First-principles data

Q: What does DFT-r2SCAN give for Y3RhIn3Sn2 (P-62m)?
A: The In 5p orbital occupancy per atom is 2.2, the barycentre of the filled part of the In 5p band referenced to the Fermi energy is -3.46 eV, the Sn 5s orbital occupancy per atom is 1.2, the barycentre of the filled part of the Sn 5s band referenced to the Fermi energy is -8.19 eV, the Sn 5p orbital occupancy per atom is 3.0 and the barycentre of the filled part of the Sn 5p band referenced to the Fermi energy is -2.96 eV.

Q: What does DFT-r2SCAN give for MgHfCoRh (F-43m)?
A: The CIELAB lightness is 77, the a* is 0.00, the b* coordinate in CIELAB colour space is 10 and the CIE 1976 a,b chroma is 10.

Task: estimate the r2SCAN+U+rVV10 result for monoclinic CuBr2·4H2O (P2_1/c).
Answer: Br 4p orbital occupancy per atom 5.6 and occupied Br 4p band center relative to the valence band maximum -1.16 eV

Q: What does DFT-r2SCAN give for the 99Ru Mössbauer spectrum of monoclinic LaMgRu (C2/m)?
A: The δIS (Ru, rel. to Ru metal) is -0.04 mm/s, the nuclear quadrupole coupling constant of ruthenium is 1.00 mm/s, the Vzz at the Ru nucleus is 12.9 ×10²¹ V/m² and the ηQ(Ru) is 0.11.

Q: What does DFT-r2SCAN give for Co6Ge2C (P4/mmm)?
A: The total magnetic moment per atom is 0.50 μB per atom.

Task: estimate the DFT-r2SCAN result for orthorhombic FrY2CuS4 (Cmcm).
Answer: mean Bader effective charge QB of Fr 0.80 e, mean Bader effective charge QB of Y 2.03 e, mean Bader effective charge QB of Cu 0.47 e and mean Bader effective charge QB of S -1.33 e

Q: What does DFT-r2SCAN give for orthorhombic ScZr3Ir2 (Pmc2_1)?
A: The interband ε2 averaged over 800–2500 nm is 28.

Q: What does DFT-r2SCAN give for tetragonal Pd4Ag4Au5 (I4/m)?
A: The reflectivity (450 nm) is 55 %, the reflectivity (550 nm) is 61 %, the reflectivity (633 nm) is 65 % and the reflectivity (650 nm) is 65 %.